Crystal, Case, Method, Remark, Result
amorphous InGaZnO4 with 6.9 OH per nm², "C atom (bonded to 3 H and C; one of 3 alike) of intact adsorbed InEt3, coverage 0.86 per nm²", PBEsol ΔSCF on r2SCAN+rVV10 geometries, "not checked against measurements; one small patch, and a learned potential made the glass; the surface is metastable, as it has a lower form", core-level C 1s binding-energy shift (relative to C bonded to 3 H and C in gaseous InEt3) -1.12 eV
bare Si(100) slab with p(2×2) dimer buckling, "C atom (bonded to 3 H and C; one of 2 alike) of intact adsorbed acetylacetone (enol), at a coverage of 0.85/nm²", PBEsol ΔSCF on r2SCAN+rVV10 geometries, "not checked against measurements; at best metastable, as a reacted form is lower", "core-level C 1s binding-energy shift (relative to C bonded to 3 H and C in gaseous Hacac, 1.49 Å from its heavy neighbour) -1.53 eV"